Computed values

| formula | symmetry | method | formation energy [eV/atom] |
|---|---|---|---|
| KNi4Te2Se | P4/mmm | r2SCAN | -0.30 |